Computed values

VCr2Fe6 (space group Immm)
functional: PBEsol
remark: doubtful
electronic DOS in a window of about ±0.4 eV centered on the Fermi energy: 0.951 states/eV per atom
spin polarization P close to the Fermi level: 8.34 %
maximum local spin moment: 2.091 Bohr magnetons

BiLa3Se2 (space group P-3m1)
functional: r2SCAN+D3(BJ)-ATM
formation energy from the elements: -1.9 eV/atom